{"compound": "PdC2", "space_group": "#205", "method": "SCAN", "theoretical band-gap energy [eV]": 0.00}
{"compound": "hexagonal InGaO3", "space_group": "#194", "method": "CHGNet 0.3.0 (machine-learned potential)", "softest optical mode frequency at q = 0 (negative if unstable) [cm⁻¹]": 74.14}
{"compound": "NbTa4", "space_group": "#139", "method": "SevenNet-0 (machine-learned potential)", "softest optical mode frequency at q = 0 (negative if unstable) [cm⁻¹]": 60.12}
{"compound": "Ta3Cu2", "space_group": "#139", "method": "PET-OMat-S (machine-learned potential)", "polycrystalline shear modulus in the Voigt-Reuss-Hill approximation [GPa]": 56.51, "Young's modulus (Voigt–Reuss–Hill average) [GPa]": 152.9, "elastic constant C11 [GPa]": 213.2, "elastic constant C12 [GPa]": 171.4, "elastic constant C13 [GPa]": 135.3, "elastic constant C33 [GPa]": 252.1}
{"compound": "Hf3TiP4", "space_group": "P3m1", "system": "at 7.5 GPa", "method": "r2SCAN+SOC", "atomic volume [Å³ per atom]": 16.6}
{"compound": "CsAlBiH", "space_group": "#156", "method": "GGA-PBEsol", "softest optical mode frequency at q = 0 (negative if unstable) [cm⁻¹]": 57.93}
{"compound": "In2Al2PAs3", "space_group": "#115", "method": "PBEsol+D4", "softest optical mode frequency at q = 0 (negative if unstable) [cm⁻¹]": 53.74}
{"compound": "Lu4SiGe3S4", "space_group": "I-42m", "method": "r2SCAN+SOC", "atomic volume [Å³ per atom]": 19.4}
{"compound": "antiperovskite Y3AlC", "method": "GGA-PBEsol", "isotropic aggregate VP [km/s]": 6.169, "polycrystalline shear wave velocity [km/s]": 3.826, "Debye temperature from elastic constants [K]": 443.9}
{"compound": "LiAg3HfSe4", "space_group": "#215", "method": "GGA-PBEsol", "softest optical mode frequency at q = 0 (negative if unstable) [cm⁻¹]": 34.81, "⟨ε∞⟩": 6.292, "directionally averaged long-wavelength refractive index": 2.508, "linear birefringence (e-ray index minus o-ray index)": 0.000}
{"compound": "YOs2P2", "space_group": "I4/mmm", "method": "PET-OMat-S (machine-learned potential)", "remark": "without LO-TO splitting", "highest-frequency Γ mode without LO–TO splitting [cm⁻¹]": 435}
{"compound": "Ni10SnGe", "space_group": "#12", "method": "r²SCAN", "remark": "doubtful: the cells may be in different spin or electronic states, so their differences needn't come from the stated change", "magnetization M [μB/atom]": 0.36}
{"compound": "Mg2RuGa3", "space_group": "#166", "method": "r²SCAN", "atomic volume [Å³ per atom]": 16.4}
{"compound": "NaLi3S2", "space_group": "#115", "method": "HSE", "theoretical minimum vertical band gap [eV]": 4.485}
{"compound": "Mg3TiRh4", "space_group": "#123", "method": "r²SCAN", "a-axis lattice constant [Å]": 4.339, "cell parameter along the c axis [Å]": 6.201, "ρ [g cm⁻³]": 7.573, "average nearest-neighbor distance ⟨dNN⟩ [Å]": 2.653}
{"compound": "Ti4RuPd", "space_group": "P4/mmm", "method": "PBEsol+DMFT", "largest long-lived d-shell local moment in the paramagnetic state [μ_B]": 0.132, "maximum instantaneous local moment of a d shell [μ_B]": 1.669, "quasiparticle mass enhancement 1/Z": 1.164}